AsS$_2$ (P$\bar{1}$)
functional: r2SCAN+rVV10
volume: 24 Å³ per atom

Sc$_4$RuPd$_2$Sn (R$\bar{3}$m)
functional: r²SCAN
volume: 19 Å³ per atom

KLiAgI$_3$ (P2$_1$/m)
functional: r2SCAN+rVV10
volume: 34 Å³ per atom

KTlGa$_2$I$_4$ (P2/m)
functional: r2SCAN+rVV10
volume: 39 Å³ per atom

TiCoNi$_2$ (Amm2)
functional: r²SCAN
volume: 11 Å³ per atom

ScPt2ZnGa2 (P-3m1)
functional: r²SCAN
volume: 16 Å³ per atom

Cs$_2$PbCl$_3$F (Immm)
functional: r2SCAN+rVV10
volume: 34 Å³ per atom

K$_3$CrO$_3$F$_3$ (R3)
functional: r²SCAN
volume: 16 Å³ per atom

Ni$_9$Ga$_2$As (P4/mmm)
functional: r²SCAN
volume: 11 Å³ per atom

Ca$_2$Ni$_4$InSn$_3$ (P$\bar{4}$m2)
functional: r²SCAN
volume: 20 Å³ per atom

La$_3$Ru$_4$Sn$_{13}$ (Pm$\bar{3}$n)
functional: r²SCAN
volume: 24 Å³ per atom

La$_2$VIr$_4$Si$_3$ (P$\bar{4}$m2)
functional: r²SCAN
volume: 18 Å³ per atom

Li$_2$UNp$_2$S$_6$ (C2/m)
functional: r²SCAN
volume: 24 Å³ per atom

AgAu$_8$Ge$_2$ (C2/m)
functional: r²SCAN
volume: 18 Å³ per atom

RbGeVSe3 (P21/m)
functional: r2SCAN+rVV10
volume: 26 Å³ per atom

Sc$_4$Rh$_2$PdIn (R$\bar{3}$m)
functional: r²SCAN
volume: 18 Å³ per atom

Ag$_3$SeS (C2/m)
functional: r²SCAN
volume: 22 Å³ per atom

BaCr$_2$H$_6$ (Cmmm)
functional: r²SCAN
volume: 12 Å³ per atom

Sr$_2$MnRh$_2$ (Immm)
functional: r²SCAN
volume: 23 Å³ per atom

Sr2TiPt4Sn3 (P-4m2)
functional: r²SCAN
volume: 23 Å³ per atom

Cs$_2$MnPo$_2$S$_6$ (P6$_3$/mcm)
functional: r2SCAN+rVV10
volume: 30 Å³ per atom

Cs$_2$YPaSe$_4$ (P2/m)
functional: r2SCAN+rVV10
volume: 32 Å³ per atom

Ca4ScS5 (I4/mmm)
functional: r²SCAN
volume: 22 Å³ per atom

Na2GaBSe4 (I-4)
functional: r²SCAN
volume: 23 Å³ per atom